Calculated properties

Formula; Case; Method; Remark; ΔG(IM2) relative to isolated reactants (bond cleaved, new group on central atom, T = 25 °C) [kJ/mol]; G(TS3, H transfer) − G(isolated reactants) at 25 °C [kJ/mol]
HF2⁻-mediated scission of the Si–As bond in Si(OH)3–AsH2 in water (Si:As cluster model); 3 further explicit waters, etchant at 1 mol/L, associative path; PBE0-D3(BJ)/SMD//B3LYP-D4; this method missed its lab check; 8.4; 8.7